Simulation summary

amorphous In-Ga-Zn oxide (In:Ga:Zn = 2:3:1), O atom (bonded to 1 In, 1 Ga and 1 Zn; 2.18 Å from the defect) at interstitial H (charge +1; as a hydroxyl; nearest metals Zn at 2.5 Å, In at 2.7 Å, Zn at 2.7 Å, In at 2.8 Å and Ga at 3.1 Å)
functional: DFT-r2SCAN
remark: such values missed their lab check; a learned potential made the glass; includes a lasting rearrangement of the glass
C_Q(¹⁷O): 5.47 MHz
quadrupole asymmetry parameter η: 0.44

amorphous In-Zn oxide (In:Zn = 2:1), O atom (bonded to 2 In and 2 Zn; 3.75 Å from the defect) at interstitial H (charge -1; as a hydroxyl; nearest metals Zn at 2.2 Å, In at 2.3 Å, In at 2.4 Å, In at 2.6 Å and Zn at 2.7 Å)
functional: DFT-r2SCAN
remark: such values missed their lab check; a learned potential made the glass; it may ionize in a larger cell; metals trap two of the electrons, and in HSE06 such forms are almost never as stable as charge +1; includes a lasting rearrangement of the glass
C_Q(¹⁷O): 6.01 MHz
quadrupole asymmetry parameter η: 0.54

a-InGaO (In:Ga = 2:1), O atom (bonded to 4 In; 3.86 Å from the defect) at interstitial H (charge -1; as a hydroxyl; nearest metals Ga at 2.3 Å, In at 2.4 Å, In at 2.5 Å, In at 2.7 Å and In at 2.8 Å)
functional: DFT-r2SCAN
remark: such values missed their lab check; a learned potential made the glass; it may ionize in a larger cell; metals trap two of the electrons, and in HSE06 such forms are almost never as stable as charge +1
C_Q(¹⁷O): 3.35 MHz
quadrupole asymmetry parameter η: 0.44

amorphous indium gallium zinc oxide with an atomic ratio of In:Ga:Zn = 1:3:2, O atom (bonded to 1 In, 2 Ga and 1 Zn; 3.31 Å from the defect) at an O vacancy (charge +2; the missing O was bonded to 2 In, 1 Ga and 1 Zn; nearest metals Zn at 2.2 Å, In at 2.3 Å, In at 2.3 Å, Ga at 2.9 Å and Ga at 3.2 Å)
functional: DFT-r2SCAN
remark: such values missed their lab check; a learned potential made the glass
C_Q(¹⁷O): 2.44 MHz
quadrupole asymmetry parameter η: 0.75